alpha-quartz O2Si, As_{Si}-H_{i} pair, charge 0, C1 symmetry by r²SCAN → H-O bond distance at the defect site 0.970 angstrom, H···A distance (A = nearest acceptor faced by the defect H, here O) 1.741 angstrom, total spin magnetic moment 0 μ_B
m-HfO2, Zr_{Hf}-H_{i} pair, charge +1, C1 symmetry by PBEsol at r2SCAN's lattice → H-O bond distance at the defect site 0.999 angstrom, H···A distance (A = nearest acceptor faced by the defect H, here O) 1.86 angstrom